First-principles data

Task: estimate the B3LYP-D4/C-PCM with no outer waters result for [Ge(C<sub>2</sub>O<sub>4</sub>)<sub>2</sub>(OH)(H<sub>2</sub>O)]- (solvent: water) (octahedral, singlet, ligand bound by 4 carboxyl O; ligand, in any protonation state: oxalate).
Answer: shortest Ge–O(carboxyl) bond length 1.904 Å, length of the longest germanium–carboxyl oxygen bond 1.932 Å, Ge–O distance to the hydroxido ligand 1.799 Å and d(Ge–OH2) 2.029 Å